First-principles data

PBEsol run on wurtsalt ZnZrN2 (space group No. 156) finished: ΔH_f = -1.02 eV per atom
PET-OMat-S (machine-learned potential) run on orthorhombic ZrPtSi (space group No. 62) finished: ΔH_f = -1.17 eV per atom
HSE06 run on tetragonal Nb4WSi3 (space group No. 140) (remark: doubtful: it includes the strain energy of another functional's geometry) finished: ΔH_f = -0.69 eV per atom
optPBE-vdW run on InGa4P3NSb (space group Cm) (remark: doubtful: it includes the strain energy of another functional's geometry) finished: ΔH_f = -0.22 eV per atom